RPBE ΔSCF on r²SCAN+rVV10 geometries run on distorted cubic TaN(100) without adsorbates, surface Ta atom (bonded to H and 5 N; 0.7 Å below the adsorbate-free surface's top heavy atom; one of 2 alike) beside intact adsorbed SiH2(NHtBu)2, coverage 0.65 × 10¹⁴ cm⁻² (remark: its lab check passed, but had no case like this; the thin slab distorts; the surface is metastable, as it has a lower form; the slab is probably too thin, so it may be 0.4 eV off; its calibration, in a metal, may not carry over) finished: Ta 4f7/2 core-level binding energy relative to E_F (calibrated against one experimental peak) = 23.58 eV
DFT-HSE06 run on monoclinic ZrO2, magnesium-on-zirconium substitution complexed with a tantalum-on-zirconium substitution, charge 0, spin 1/2, about C1 symmetry, nucleus: Zr with 7 O at 2.06 to 2.26 Å, 2.26 Å from the atom with the most spin (remark: this charge is never the stable one; the isotropic part is numerically unsure by about 3 MHz; the isotropic part lacks core polarization) finished: smallest-magnitude principal value of the ⁹¹Zr hyperfine tensor = 9.17 MHz, ⁹¹Zr principal hyperfine coupling constant of intermediate magnitude = 9.83 MHz, A(⁹¹Zr) principal value (largest in magnitude) = 10.8 MHz
RPBE at r²SCAN's lattice run on wurtzite AlN (space group P63mc), C on N's site next to interstitial H, charge +1, Cs symmetry finished: carbon–hydrogen bond distance in the defect center = 1.109 Å
DFT-r2SCAN run on zinc-blende SiGe, phosphorus-on-silicon substitution complexed with a vacancy on the silicon sublattice, ordered-alloy cell, N↑ − N↓ equivalent to 2 μB with defect charge -1 and 1 μB with defect charge -2 (remark: the same atoms are lower as another defect; the spin is unsure; such values missed their lab check) finished: emission FWHM at 0 K for hole capture in charge state -2 = 0.09 eV
rev-vdW-DF2 run on I adatom on Si-terminated IrSi(011) (axes b < a < c) at an Si precoverage of 7.6 nm⁻², periodic surface cell of 1.57 square nanometres (remark: this method missed its lab check on clean surfaces; the surface itself rearranges) finished: adsorption energy E_ads (negative = bound) = -2.56 eV, ΔE_ads relative to the clean surface (positive = weaker adsorption) = -0.01 eV
DFT-r2SCAN run on monoclinic HfO2, titanium-on-hafnium substitution complexed with an yttrium-on-hafnium substitution, q = -1 finished: Bader atomic charge at a single O site (distance to defect centre: 3.1 Å) = -1.32 e, Bader atomic charge at a single O site (distance to defect centre: 3.2 Å) = -1.33 e, Bader atomic charge at a single O site (distance to defect centre: 3.6 Å) = -1.33 e, Bader atomic charge at a single O site (distance to defect centre: 3.8 Å) = -1.36 e, average Bader charge of 2 O atoms 4.1 Å from the defect center = -1.35 e, Bader atomic charge at a single Hf site (distance to defect centre: 4.2 Å) = 2.63 e
PBEsol on r²SCAN geometries run on Si(110), with one H on each top Si atom, then modified (added HF: 1.6 per nm²), recoil ejection of H from the surface, kick along the outward normal to the H atom, which has 1 H-Si bond to the surface and lies 0.71 Å below the highest atom, 1.25 nm² cell at 0 K (remark: the same calculation in r2SCAN missed its lab check on differences between elements' cohesive energies) finished: vertical dissociation energy for removing a neutral hydrogen atom at fixed geometry = 3.85 eV
dielectric-dependent r²SCAN hybrid on r²SCAN geometries run on cubic GaSb (space group F-43m, no. 216), copper interstitial at the Sb-core 90-degree Shockley partial, Burgers vector 1/6⟨112⟩, line along ⟨110⟩, glide plane (111), core structure: glide set, with the double-period reconstruction, one defect per 17.3 Å of line (remark: the same calculation in r2SCAN missed its lab check in Si; the core shifts or is rebuilt, so it depends on the defects' spacing; includes the potential of a charged line, which depends on the cell; an electronic state is unsure) finished: defect–dislocation interaction energy at E_F = E_g/2 above the VBM, attraction counted as positive, charge -3 at the core and +1 in bulk = 1.11 eV
r²SCAN molecular dynamics run on BN, B PKA, hexagonal BN structure, atom with 3 N neighbours, 192 atoms at 0 K, lattice from r2SCAN+rVV10, recoil direction [0.82 0.18 -1 0.92] (69° from a bond), passing 0.7 Å from the B atom 4.3 Å along the path finished: max. PKA displacement (E_PKA = 24.8 eV) = 3.18 Å, max. PKA displacement (E_PKA = 29.7 eV) = 3.52 Å, max. PKA displacement (E_PKA = 32.6 eV) = 3.79 Å, max. PKA displacement (E_PKA = 35.7 eV) = 5.91 Å
transition-state theory on r²SCAN+rVV10 with RPBE's prefactor run on single Pt adatom at a close-packed step on vicinal Ni(100) (remark: this method missed its lab check on barriers) finished: per-path rate constant for adatom hopping on the terrace at 25 °C = 5.5e-06 s⁻¹, per-path rate constant for adatom hopping on the terrace at 100 °C = 0.019 s⁻¹, per-path rate constant for adatom hopping on the terrace at 250 °C = 210 s⁻¹, per-path rate constant for adatom hopping on the terrace at 400 °C = 36000 s⁻¹
PBEsol on r²SCAN geometries run on Re at an Ru site in a-Ru50Zr50, mean across local environments, one per site (remark: not checked against measurements; a learned potential made the glass; sites were chosen for an easy hop of the host's atom) finished: solute–vacancy binding energy for an adjacent Ru vacancy (positive = attraction) = 0.01 eV, energy barrier for hopping into an adjacent Ru vacancy = 1.27 eV
DFT-r2SCAN run on a-In-Ga-O (cation ratio In:Ga = 1:5), Ga atom (with a share of the trapped electrons; neighbours O at 1.90, 1.90 and 1.94 Å; nearest metal Ga at 2.65 Å; 1.55 Å from the defect) at an O vacancy (charge 0; the missing O was bonded to 3 Ga; nearest metals Ga at 1.5 Å, Ga at 1.6 Å, Ga at 2.1 Å, Ga at 3.3 Å and Ga at 3.4 Å) (remark: not checked against measurements; a learned potential made the glass; with the core hole its sign may differ) finished: initial-state Ga 1s core-level binding energy shift relative to the Ga average in the defect-free film = 0.29 eV, initial-state Ga 1s core-level shift (CLS) from the same atom's binding energy in the pristine structure = -0.19 eV
r²SCAN+rVV10 run on perovskite BaTiO3 supercell of 8 formula units with 2 Ba replaced by Gd and another 1 Ba removed, lowest-energy configuration found, zero stress, space group P4mm, pseudocubic axes with a ≤ b ≤ c (remark: not checked against measurements; functionals give different forms of the perovskite cell) finished: lattice parameter along the a axis = 3.872 Å, lattice constant b = 3.872 Å, unit-cell dimension c = 4.193 Å, V/f.u. = 62.87 Å3, mean interoctahedral B–X–B bond angle = 161.6 °
HSE06 ΔSCF run on Al0.25Ga0.75N with SiO2 films on its polar faces, O atom (bonded to 1 Si at 1.58 Å and 1 Ga at 1.80 Å with an angle of 124°; 3.1 Å from the defect's centre; 1.4 Å into the amorphous SiO2 from the interface at the N face (000-1) of Al0.25Ga0.75N) at an N dangling bond (backed by two Ga and one Al) with O in place of the N (charge 0; 1.1 Å into the Al0.25Ga0.75N from the interface at the N face (000-1) of Al0.25Ga0.75N) in a stack (remark: atoms' shifts narrowly missed their lab check; one small model of the interface) finished: O 1s CLS vs. mean BE inside defect-free a-SiO2 = -0.86 eV
DFT-PBEsol run on Cl substituting for Si at the coincidence interface of tetragonal MoSi2(110) with bcc Ta(110), one solute atom per 1.06 nm², matched at 3:7 surface cells, rotated by 24.7°, Ta strained by 1.4% and -3.1% (remark: not checked against measurements; an idealized interface, with no sites tried inside the Ta) finished: segregation energy at the most stable site, relative to a substitutional site in bulk MoSi2 (negative = favorable segregation) = -1.22 eV
PBEsol on HSE06 geometries run on Al0.25Ga0.75N with Si3N4 films on its polar faces, N vacancy (charge +1; 2.3 Å into the amorphous Si3N4 from the interface at the N face (000-1) of Al0.25Ga0.75N; nearest its centre are H at 1.3 Å, N at 1.6 Å and Si at 1.8 Å) in a stack (remark: atoms' shifts narrowly missed their lab check; one small model of the interface; includes a wider rearrangement of the stack; a bond of the stack has broken; a lower structure may be missing) finished: defect-induced initial-state N 1s CLS of a single atom at 1.6 Å from the centre of the defect = 0.10 eV, defect-induced initial-state Si 2p CLS of a single atom at 1.8 Å from the centre of the defect = -0.27 eV, defect-induced initial-state Si 2p CLS of a single atom at 1.9 Å from the centre of the defect = -0.36 eV, defect-induced initial-state N 1s CLS of a single atom at 1.9 Å from the centre of the defect = 0.03 eV, defect-induced initial-state Si 2p CLS of a single atom at 2.1 Å from the centre of the defect = 0.26 eV, defect-induced initial-state Si 2p CLS of a single atom at 2.3 Å from the centre of the defect = 1.07 eV